{"formula": "chromium disulfide", "sg": "I-42d", "case": "(110)-oriented surface, 7.2 Å thick film", "xc": "PBE", "remark": "doubtful: the cells may differ in a second way, such as a distortion that only some of them made, so their differences needn't come from the stated change", "work function [eV]": 5.36}